amorphous SiO2 surface bearing 4.1 OH groups per nm², reaction O-[C4H12NSi]* + MoOF4 → O-MoOF3* + [C4H12NSi]F at a full inhibitor layer of bis(dimethylamino)dimethylsilane (bound by SiMe2(NMe2)2 + H* → SiC4H12N* + C2H7N; 2.1 per nm²), less one molecule per cell,, 1.45 nm² supercell, gas pressure 10 Pa by transition-state theory on optB88-vdW//r²SCAN+rVV10 (remark: not checked against measurements; an unconfirmed saddle; one patch of a glass that a learned potential made; the reference layer relaxed to a lower form; the slab has a lower form; with estimated vibrations) => common logarithm of the net per-site reaction rate in s⁻¹ at 250 °C, competition from other reactions ignored -4.9, common logarithm of the net per-site reaction rate in s⁻¹ at 400 °C, competition from other reactions ignored -4.0, common logarithm of the net per-site reaction rate in s⁻¹ at 550 °C, competition from other reactions ignored -3.3
symmetrical tilt grain boundary (33-64)[1-100] in hcp ruthenium by DFT (PBEsol) (remark: not checked against measurements; a lower structure may exist; may depend on the cell's size) => interfacial work of separation 5.51 J/m2
decomposition of CH3NH* into CH3N* and H* over Si/Ti-terminated TiSi2(131) in the C54 phase (lattice constants ordered a < b < c) by RPBE//rev-vdW-DF2 (remark: not checked against measurements) => ΔE_r (each adsorbed species calculated separately) -0.27 eV
free-standing (0001)-cut membrane of corundum-structured Al2O3 (R-3c) comprising 8 cationic layers, indices based on a 4.8 × 4.8 × 13.0 Å unit cell, -2% in-plane biaxial strain, no adsorbates by r²SCAN+rVV10 (remark: not checked against measurements) => ⟨d_bond⟩ in cation layer 1 from the surface (both faces averaged) 1.782 Å, ⟨d_bond⟩ in cation layer 2 from the surface (both faces averaged) 1.880 Å, ⟨d_bond⟩ in cation layer 3 from the surface (both faces averaged) 1.881 Å, ⟨d_bond⟩ in cation layer 4 from the surface (both faces averaged) 1.877 Å
L10 TiAl(111) with one adsorbed C atom per cell, surface unit cell of area 111 Å² by r²SCAN + Boltzmann transport (remark: this method missed its lab check on pure metals) => fraction of drift momentum lost in surface scattering, 1 - p (0 if specular) 0.912, direction-averaged (ρ − ρ_bulk)·d per surface of a thick film 16.63 μΩ cm nm, (ρ_film − ρ_0)·t/2 for a thick film with two identical surfaces, j ∥ [1-10] 12.72 μΩ cm nm, (ρ_film − ρ_0)·t/2 for a thick film with two identical surfaces, j ∥ [11-2] 20.54 μΩ cm nm, diffuse scattering cross section per defect 9.5 Å², resistivity-thickness product increment from surface defects, per unit areal density (1 nm⁻²), referenced to the clean surface 1.74 μΩ cm nm
(01-12) InF3, ligand transfer F* + AlCl(CH3)2 → CH3* + AlFCl(CH3), which hands CH3 to a top In atom (originally bonded to 6 F), lateral cell area of 1.17 nm² by RPBE//r²SCAN+rVV10 (remark: not checked against measurements) => adsorption energy before reaction (negative if bound) -1.20 eV, E_rxn, isolated reactants to isolated products -0.48 eV, energy of reaction from the isolated reactants to the adsorbed products, without desorption -0.89 eV, product desorption energy 0.41 eV
(2×1) Si0.5Ge0.5(100) with one hydrogen atom chemisorbed on each atom of the surface dimers, etch step (*Si)2(*SiH)Ge(OH) + H2O(g) → (*Si)2Ge(OH)2 + *SiH2 (H2O breaking the Ge-Si dimer bond), reacting Ge: initial d(Ge-O) = 1.81 Å, d(Ge-Si) = 2.40, 2.42, 2.46 Å, 2.46 Å bond broken, 1.22 nm² supercell by transition-state theory on rev-vdW-DF2//r²SCAN+rVV10 (remark: r2SCAN+rVV10 missed its lab check on barriers; one random arrangement of the alloy) => log₁₀[r(1 Torr, 25 °C)/s⁻¹] for reaction from the gas phase (r per free site) -13.5, log₁₀[r(1 Torr, 250 °C)/s⁻¹] for reaction from the gas phase (r per free site) -6.7, log₁₀[r(1 Torr, 600 °C)/s⁻¹] for reaction from the gas phase (r per free site) -3.0, common logarithm of the rate coefficient in s⁻¹ for crossing the barrier from the adsorbed state at 25 °C -10.9, common logarithm of the rate coefficient in s⁻¹ for crossing the barrier from the adsorbed state at 250 °C -1.2, common logarithm of the rate coefficient in s⁻¹ for crossing the barrier from the adsorbed state at 600 °C 3.9
wurtzite-type Al0.67Sc0.33N with boron substituted on 16.7% of the cation sites, fully relaxed, single Al24Sc16B8N48 SQS by DFT (PBEsol) => static dielectric constant perpendicular to c at fixed strain 11.74, static dielectric tensor component ε_33 at fixed strain 18.04
zinc-blende AlP, Ti in an interstitial position by DD-RSH-CAM (remark: a lower state may be missing; this method missed its lab check on levels) => zero-phonon line (ZPL) for electron capture at q = +2 1.35 eV, Franck–Condon shift for electron capture at charge +2 0.18 eV, average phonon energy for electron capture in charge state +2 47 meV, Huang–Rhys factor (lower bound) for electron capture in the +2 charge state 3.9, classical barrier height E_b for radiationless electron capture at defect charge +2 1.86 eV, peak emission energy E_em for electron capture at charge +2 (if radiative) 1.17 eV
2H-MoS2 in P63/mmc, Na on Mo's site by HSE06 hybrid DFT (remark: a lower state may be missing) => zero-phonon line (ZPL) for hole capture at q = -2 0.89 eV, d_FC (hole capture, initial charge state -2) 0.03 eV, luminescence peak if a centre of charge -2 captures a hole radiatively 0.86 eV, emission bandwidth at 300 K for hole capture by a center of charge -2 0.09 eV
bixbyite In2O3 in Ia-3, Y-on-In substitution, In site with C2 symmetry, neutral charge state by r²SCAN + T-matrix and Boltzmann transport (remark: this method missed its lab check) => phonon thermal conductivity at 300 K and a defect density of 1 × 10¹⁷ cm⁻³ 13.4 W/m-K, lattice thermal conductivity at 300 K for a defect concentration of 1 × 10¹⁸ cm⁻³ 13.4 W/m-K, phonon contribution to the thermal conductivity at 300 K with 1 × 10¹⁹ defects per cm³ 13.4 W/m-K, phononic thermal conductivity at 300 K with 1 × 10²⁰ defects per cubic centimeter 13.3 W/m-K, 300 K lattice thermal conductivity at a defect density of 1E21 cm-3 12.0 W/m-K
gas-phase dissociative electron attachment e⁻ + AlMe2(OMe) → AlMe(OMe) + CH3⁻ by PBE0-D3(BJ)//ωB97X-D3(BJ) (remark: not checked against measurements) => thermochemical reaction threshold ΔE(0 K) 3.44 eV